Calculated properties

HfCl4 adsorbed on a full inhibitor layer of iodoethane (bound by EtI → C2H4* + I* + ½ H2; 2.7 per nm²) on clean W(110) (1.48 nm² cell) was studied in optB88-vdW//r2SCAN+rVV10 (remark: not checked against measurements), where its adsorption energy for molecular (undissociated) adsorption, negative if favourable equals -0.61 eV.

MoCl5 adsorbed on a full inhibitor layer of (3-aminopropyl)triethoxysilane (bound by APTES + H* → SiC7H18NO2* + C2H6O; 1.4 per nm²) on a-SiO2 with a surface OH coverage of 4.1 per nm² (1.45 nm² cell) was studied in optB88-vdW//r2SCAN+rVV10 (remark: not checked against measurements; one patch of a glass that a learned potential made; the slab has a lower form), where its adsorption energy for molecular (undissociated) adsorption, negative if favourable equals -0.87 eV.